## W-substituted InGaZnO₄ (R3m, 11.1% of the Ga sublattice, 1.4×10²¹ cm⁻³), crystal with Ga and Zn in separate layers, periodic array of neutral dopants, at the undoped r2SCAN lattice, site symmetry m, no spin-orbit coupling
TASK on r²SCAN geometries results
remark: not checked against measurements; another form is close in energy, and other methods may prefer it
mean energy of the second-lowest majority-spin W d level in the conduction band (above the valence band edge): 4.10 eV
bottom of the second-lowest majority-spin W d level in the conduction band (above the valence band edge): 4.02 eV
top of the second-lowest majority-spin W d level in the conduction band (above the valence band edge): 4.16 eV
filling of the second-lowest majority-spin W d level in the conduction band: 0.0 %
share on W of the second-lowest majority-spin W d level in the conduction band: 67 %

## W-substituted InGaZnO₄ (R3m, 11.1% of the Zn sublattice, 1.4×10²¹ cm⁻³), crystal with Ga and Zn in separate layers, periodic array of neutral dopants, at the undoped r2SCAN lattice, site symmetry m, no spin-orbit coupling
TASK on r²SCAN geometries results
remark: not checked against measurements
mean energy of the second-lowest majority-spin W d level in the conduction band (above the valence band edge): 5.00 eV
bottom of the second-lowest majority-spin W d level in the conduction band (above the valence band edge): 4.94 eV
top of the second-lowest majority-spin W d level in the conduction band (above the valence band edge): 5.05 eV
filling of the second-lowest majority-spin W d level in the conduction band: 0.0 %
share on W of the second-lowest majority-spin W d level in the conduction band: 64 %